Simulation summary

| formula | space group | system | method | remark | result |
|---|---|---|---|---|---|
| tetragonal ZnTi<sub>4</sub>N<sub>5</sub> | I4/m | - | r²SCAN | - | contrast of the reflectance between polarisations at 633 nm 18 points; redness a* less yellowness b* 21 |
| Al6Sb4Te3 | Imm2 | temperature: 300 | r²SCAN+rVV10 | - | lattice thermal conductivity in its best direction at 300 K by the Boltzmann equation in r2SCAN 10.05 W/(m K); mean lattice thermal conductivity with one isotope of each element at 300 K by the Boltzmann equation in r2SCAN 5.47 W/(m K); share of the heat-carrying phonons' scattering that is by four-phonon collisions at 300 K by the Boltzmann equation in r2SCAN 14.7 %; free path beyond which half of the heat is carried at 300 K by the Boltzmann equation in r2SCAN 41.7 nm; lattice thermal conductivity along a at 300 K by the Boltzmann equation in r2SCAN 10.05 W/(m K); lattice thermal conductivity along b at 300 K by the Boltzmann equation in r2SCAN 3.58 W/(m K) |
| SrAgAs | P63/mmc | - | HSE | - | computed least direct gap 0.38 eV |
| monoclinic Cs<sub>2</sub>Cr<sub>3</sub>Te<sub>4</sub> | C2/c | - | r²SCAN | the magnetic order is undecided | magnetic moment 0.0 μB/atom |
| tetragonal Mg<sub>5</sub>In<sub>2</sub>Ga (111) surface | I4/mcm | - | DFT-LDA | - | work function 4.0 eV |
| tetragonal Mg<sub>2</sub>FeF<sub>6</sub> | P4<sub>2</sub>/mnm | temperature: 300, mass of: Mg, mass: 58.7 | Boltzmann equation in r²SCAN+U, with Mg's mass set to 58.7 | without scattering by spins | mean lattice thermal conductivity at 300 K by the Boltzmann equation in r2SCAN+U, with one element's mass changed 10.44 W/(m K); lattice thermal conductivity in its best direction at 300 K by the Boltzmann equation in r2SCAN+U, with one element's mass changed 12.12 W/(m K); lattice thermal conductivity in its worst direction at 300 K by the Boltzmann equation in r2SCAN+U, with one element's mass changed 9.61 W/(m K); ratio of the best direction's lattice thermal conductivity to the worst's at 300 K by the Boltzmann equation in r2SCAN+U, with one element's mass changed 1.26; mean lattice thermal conductivity with one isotope of each element at 300 K by the Boltzmann equation in r2SCAN+U, with one element's mass changed 10.61 W/(m K); lattice thermal conductivity along a at 300 K by the Boltzmann equation in r2SCAN+U, with one element's mass changed 9.61 W/(m K) |
| Ge2O3 | R-3c | - | G0W0 with spin-orbit coupling | - | computed band gap 4.6 eV |
| cubic Zr<sub>3</sub>Nb<sub>3</sub>C | Fd-3m | spin-orbit: if heavy | anisotropic Eliashberg theory in r²SCAN | - | superconducting temperature by anisotropic Eliashberg theory in r2SCAN, with any correction for spin-orbit coupling 15.7 K |
| tetragonal Na<sub>5</sub>Mg<sub>3</sub>SbN | P4mm | wavelength: 800, thickness: 10 | r²SCAN | - | yellowness b* 12; chroma C* 14; share of sunlight that a flat surface absorbs 41 %; transmittance of daylight through a film 10 nm thick 75 %; width of the hyperbolic range of photon energy 0.12 eV; contrast of the reflectance between polarisations at 800 nm 10 points |
| Sc2Ti3O9 | Cmc21 | - | r²SCAN | - | bulk modulus 180 GPa |
| monoclinic La<sub>3</sub>YIn<sub>4</sub>Bi<sub>4</sub>Sb<sub>4</sub> (001) surface | Pm | - | r²SCAN+rVV10 | - | surface energy 0.8 J/m2 |
| orthorhombic LiSr<sub>2</sub>Al(CN<sub>2</sub>)<sub>4</sub> | Pban | - | r²SCANh | without LO-TO splitting | highest zone-center phonon 2272 cm-1 |